Calculated properties

crystal; system; method; remark; result
a-GeS2; one Cl2 molecule, at one cell's bottleneck, in a ring of 9 Ge and 9 S atoms, centred 2.16 Å from the nearest atom of the undisturbed glass, closest contact Cl to S 3.08 Å; r2SCAN+rVV10; "not checked against measurements; a learned potential made the glass; for the intact gas, which may also react with the glass; one of the path's saddles is unconfirmed, so the barrier may be too low"; "gas permeation barrier, taken as the maximum insertion energy along the easiest path through the glass with respect to the free gas 0.23 eV; bottleneck energy of the easiest diffusion path through the glass, relative to the most stable site 0.94 eV; zero-point energy correction to the permeation barrier 0.02 eV"
borosilicate glass (BSG) with 4 B atoms per 15 Si atoms (Si30B8O72 cell); one N2 molecule, at one cell's bottleneck, in a ring of 6 Si, 2 B and 8 O atoms, centred 1.99 Å from the nearest atom of the undisturbed glass, closest contact N to O 2.64 Å; PBE0-D3(BJ) on r2SCAN+rVV10 geometries; "not checked against measurements; the glass is a bond-switching model"; "gas permeation barrier, taken as the maximum insertion energy along the easiest path through the glass with respect to the free gas 0.83 eV; bottleneck energy of the easiest diffusion path through the glass, relative to the most stable site 1.13 eV"